V4WC4P in R-3m | r²SCAN | E_form: -0.5 eV atom⁻¹